When the neutral Sn vacancy in ordered MgSn₀.₅Ge₀.₅O₃ (R3, No. 146) (40-atom cell) is calculated with PBE+D3(BJ), the calculated widest gap in the density of states around EF is 2.522 eV and the calculated electronic gap between occupied and empty levels is 0.000 eV.

We ran DFT (PBE) on the L10 GaMn (1 1 0) surface (7.7 Å film) and found that its density of states N(E) averaged over approximately EF ± 0.2 eV is 0.839 states/eV per atom, its spin polarization around the Fermi energy is 0.13 % and its largest local spin magnetic moment μ_spin is 2.990 μB.

We ran HSE06@PBE on the NaKTe (0 0 1) surface (Pnma, No. 62) (18.5 Å film) and found that its calculated smallest direct gap is 2.566 eV.

When PdCo₃ (Pmmm, No. 47) is calculated with MACE-MPA-0 (machine-learned potential), the frequency of the lowest Γ-point optical mode (negative values denote imaginary frequencies) is 120.6 1/cm.

We ran MACE-MPA-0 (machine-learned potential) on the neutral Ge vacancy (10-fold site) in orthorhombic molybdenum digermanide (24-atom cell, Mo-rich) and found that its ΔEf is 1.8 eV.

We ran PBE+D3(BJ) on MgZnCd3O5 (Cm) and found that its electron band mass is 0.09 m_e.

We ran AM05 on ordered ZnS₀.₆Te₀.₄ (C2, No. 5) and found that its calculated widest gap in the density of states around EF is 1.801 eV and its calculated electronic gap between occupied and empty levels is 1.801 eV.

We ran DFT (PBE) on the Pb₄Pt (1 0 1) surface (P4/nbm, No. 125) (8.9 Å film) and found that its work function φ is 3.8 eV.